We ran GGA-PBEsol on Fr2WBr6 [Fm-3m, No. 225] and found that its E_f is -1.18 eV/atom.
When Ti3Pd3Ge2Si [P-62m, No. 189] is calculated with GGA-PBEsol (remark: without LO-TO splitting), the highest Γ-point phonon frequency is 378 1/cm.